Simulation summary

orthorhombic CaSO in Imm2 by MS1 => theoretical smallest direct gap 2.578 eV
tetragonal V4CrFe3 in P4/mmm by DFT-PBEsol => formation energy -0.18 eV per atom
tetragonal ordered Hf0.25Zr0.25Ti0.5PdCuGa in I-42m by DFT (LDA) => density of states within about 0.4 eV of the Fermi level 0.435 states/eV per atom
orthorhombic Zr6MoCu in Pmmm by DFT-r2SCAN => bulk modulus 106 GPa
Al5PSb4 in R3m, +0.5% biaxial strain in the (0001) plane by DFT-HSE06 => volume 27.7 Å³ per atom
rhombohedral KScTe2 in R-3m by AM05 => electron effective mass 0.62 electron masses
monoclinic ordered ScHf0.5Zr1.5Al3 in C2, Imm2 chemical order, 33% hetero-pairs by DFT-r2SCAN => density of states within about 0.4 eV of the Fermi level 0.708 states/eV per atom
trigonal Ge3Si2C in P3m1, uniaxial strain ε = +3% along [0001] by DFT-r2SCAN => mean transverse strain -0.452 %
monoclinic Fe3Ag5CoNi in Pm by DFT-r2SCAN => theoretical band gap 0.00 eV